[optB88-vdW] VNbO4 (Imm2), (100) surface, 8.0 Å film: total magnetic moment per atom = 0.33 Bohr magnetons per atom
[PBE] Fe2Co (Cmme): total magnetic moment per atom = 2.22 Bohr magnetons per atom
[PBE] Ni3Pd2 (100) surface (C2/m, no. 12), d_slab = 11.2 Å: total magnetic moment per atom = 0.58 Bohr magnetons per atom
[r²SCAN+rVV10] 1T-VTe2 (P-3m1), sheet, 2 layers: total magnetic moment per atom = 0.45 Bohr magnetons per atom
[PBEsol] orthorhombic iron ditelluride (010) surface, d_slab = 12.3 Å: total magnetic moment per atom = 0.25 Bohr magnetons per atom
[LDA+U] CrVO2Cl2 (Pmm2, no. 25), free-standing 2D crystal, 3-layer: total magnetic moment per atom = 0.83 Bohr magnetons per atom
[PBEsol+U] VTiO4 (100) surface (Pmn21, no. 31), d_slab = 7.4 Å: total magnetic moment per atom = 0.17 Bohr magnetons per atom
[PBEsol] NiCu5O8 (R-3m, no. 166): total magnetic moment per atom = 0.00 Bohr magnetons per atom